Calculations on a (100)-oriented surface of Rh4LaGe2 in P42/mnm, tetragonal (11.6 Å thick film) with r2SCAN meta-GGA yield a mean nearest-neighbour (NN) spacing of 2.515 Å, a vertical distance between the film's topmost and bottommost nuclei of 11.24 Å and a shortest interatomic distance of 2.405 Å.
With optPBE-vdW, we obtain for a (100)-oriented surface of silver antimony sulfide in Pnma, orthorhombic (6.2 Å thick film) an E_vac − E_VBM of 5.63 eV.
Calculations on the (11-20) surface of ScRu2CoGa4 in R-3m (8.5 Å film) with r2SCAN meta-GGA yield a γ_surf of 1.53 J/m2.
Calculations on a (110)-oriented surface of AlAgYLa in P4mm, tetragonal (5.0 Å thick film) with HSE06 hybrid DFT yield an E_vac − E_F of 2.95 eV.